DFT results

Compound, Space group, System, Method, Remark, Result
product complex of the vapor-phase ligand redistribution InF₃ + SiCl(CH₃)₃ → InClF₂ + SiF(CH₃)₃, -, multiplicity: singlet, ωB97M-V//ωB97X-D3(BJ), not checked against measurements, "enthalpy minus the summed enthalpies of the isolated reactants, all at 298 K -179.7 kJ/mol"
interstitial H in amorphous In-Hf-Zn oxide (In:Hf:Zn = 3:1:2), -, "charge +1, as a hydroxyl whose O is bonded to In at 2.16 Å, Hf at 2.19 Å, In at 2.32 Å, with the next O 1.54 Å from H", DFT-r2SCAN, a learned potential made the glass; this method's wavenumbers just missed their lab check, "ω(O-H), harmonic stretch 2766 1/cm; interatomic distance of the O–H bond 1.012 angstrom; QTAIM charge of H 0.61 e"
NiAl₃, "Pnma, orthorhombic", "cementite structure with lattice parameters c < a < b, uniaxial tensile stress in the [001] direction, transverse stresses relaxed", DFT-r2SCAN, -, E_strain at tensile strain ε = 13.8% 87.5 meV/atom; E_strain at tensile strain ε = 15% 99.6 meV/atom; E_strain at tensile strain ε = 16.2% 111.4 meV/atom; E_strain at tensile strain ε = 17.5% 122.9 meV/atom
RhCl(PF₃)₂(ads) → Rh(PF₃)₂(ads) + Cl(ads) on the Rh(100) surface, -, -, harmonic transition-state theory on RPBE//rev-vdW-DF2, a bond is so stretched that an adsorbate may be little more than its pieces; it probably has a faster way to split, "200 °C forward rate constant, log10(k/s⁻¹) 9.9; 300 °C forward rate constant, log10(k/s⁻¹) 10.3; 400 °C forward rate constant, log10(k/s⁻¹) 10.5"